1. YScCo4B4 (P4/mmm), neutral Sc vacancy, 40-atom cell, from the pure elements: r2SCAN formation energy 4.80 eV
2. zinc-blende CSi, (110) slab, slab thickness 10.8 Å, H-passivated: PBE centre-to-centre vertical distance between the film's highest and lowest atoms other than hydrogen 9.282 Å, minimum pair distance r_min (H atoms omitted) 1.879 Å
3. NbMoS2Se2 (P-6m2), neutral Mo vacancy, 24-atom cell, from the pure elements: LDA (remark: doubtful: it includes the strain energy of another functional's geometry) formation energy 5.09 eV
4. AlGaO6Sc2 (Cm), V_O⁰ (next to 2 Al and 1 Sc), relative to the pure elements, supercell of 30 atoms: SevenNet-l3i5 (machine-learned potential) formation energy 6.04 eV
5. wurtzite SeZn, Cu_i⁰, 36-atom cell, Se-rich growth conditions: PBE formation energy 2.51 eV
6. trirutile-type F6Li2Ti: LDA E_f -3.61 eV per atom
7. GeSb2Se2Te2 (R-3m): PBEsol (remark: without LO-TO splitting) highest phonon wavenumber at q = 0 (without LO–TO splitting) 179 cm⁻¹
8. LiNiOS (P3m1), (11-20) slab, 4.5 Å thin film: PBE calculated band gap 0.00 eV
9. STeW (P-6m2), W_Te⁰ (site 2 of 2), relative to the pure elements, supercell of 36 atoms: r²SCAN+rVV10 formation energy 4.02 eV
10. 2H-AlCuO2, (11-20) slab, 7.1 Å thin film: RPBE calculated band gap 1.58 eV
11. SrAuSi3 (I4mm): r2SCAN average DOS within approximately ±0.4 eV of the Fermi level 0.261 states/eV per atom
12. AsO4Sb (P21/m), isolated sheet, 1-layer slab: HSE06@PBE calculated band gap 5.13 eV